First-principles data

We ran HSE06 on the $\mathrm{Ca_{Ba}}$ defect (next to 3 Ba, 12 Mg and 1 Sr) in ordered Ba$_{0.75}$Sr$_{0.25}$Mg$_2$ (P3m1, #156) (1 in 9) and found that its density of states within about 0.4 eV of the Fermi level is 0.664 states/eV per atom.

When CuAgBiO3 (Pc) is calculated with r2SCANh, the volume is 14.0 Å³ per atom.

We ran PET-OMat-S (machine-learned potential) on Al$_3$NiPt (P2$_1$/m, #11) and found that its shear modulus (Hill average) is 74.49 GPa, its Young's modulus (Hill average) is 189.9 GPa, its Poisson's ratio (Hill average) is 0.274, its longitudinal speed of sound in a polycrystal is 5.712 km/s, its transverse speed of sound in a polycrystal is 3.185 km/s and its elastic Debye temperature is 426.8 K.

When the (010) facet of CdAg$_2$GeSe$_3$Te (Cm, #8) (16.8 Å film) is calculated with HSE06, the calculated band gap is 1.45 eV.

When the (10-10) facet of Al$_6$CoGe$_2$ (P-62m, #189) (5.7 Å film) is calculated with r2SCAN, the density of states within about 0.2 eV of the Fermi level is 0.410 states/eV per atom.

When CeNaSe$_2$ (R-3m, #166) is calculated with HSE06 (remark: doubtful: it includes the strain energy of another functional's geometry), the formation energy is -2.12 eV per atom.

We ran MACE-MPA-0 (machine-learned potential) on the (010) facet of ordered GaP$_{0.4}$As$_{0.2}$Sb$_{0.4}$ (Imm2, #44) (8.1 Å film) and found that its surface energy is 0.49 J/m².

When the $\mathrm{S_{Se}}$ defect (3-fold site) in ZrIn$_2$Se$_3$ (P2$_1$/m, #11) (1 in 12) is calculated with vdW-DF-cx, the calculated gap between filled and empty levels is 0.000 eV.

When the (101) facet of Ni$_4$Rh$_5$ (I4/mmm, #139) (6.6 Å film) is calculated with HSE06, the calculated band gap is 0.00 eV.

When 4Ha-tantalum diselenide is calculated with r2SCAN+D3(BJ), the density of states within about 0.4 eV of the Fermi level is 0.625 states/eV per atom.

When a neutral Sc-on-Sb antisite in Sc6Sb2As3Te (C2/m) (36-atom cell) is calculated with r2SCAN, the mean outward shift of the defect site's first shell of neighbours is 0.177 Å and the largest shift of a host atom is 0.458 Å.

We ran r2SCAN on the (100) facet of TaNO (I4$_1$md, #109) (7.8 Å film) and found that its surface energy is 1.05 J/m².

When La$_3$Ba (P4/mmm, #123) is calculated with PET-OMAD-S (machine-learned potential) (remark: doubtful: it relaxed to a cell whose proportions differ from the given one's by over 8%), the lowest optical phonon at the zone centre (negative if imaginary) is -54.07 cm⁻¹.

When a neutral Bi vacancy (site 1 of 2) in Y5SbBi4 (Immm) (30-atom cell) is calculated with r2SCAN+SOC, the density of states within about 0.4 eV of the Fermi level is 0.239 states/eV per atom.

When Se substituting for Te (site 2 of 2) in mitrofanovite Pt3Te4 (R-3m) (1 in 16) is calculated with SevenNet-0 (machine-learned potential) (remark: doubtful: it includes the strain energy of another functional's geometry), the substitution energy is 0.12 eV.

We ran HSE06 on the $\mathrm{Mn_{Ni}}$ defect in NiCo$_2$PdGe$_2$ (P3m1, #156) (1 in 6) (remark: doubtful: it includes the strain energy of another functional's geometry) and found that its substitution energy is 0.26 eV.